{"formula": "Si: the Si(001) surface with 3 O and 1 H added, structure 844ce3", "xc": "DFT-r2SCAN", "total energy change from the initial state [eV]": -8.89}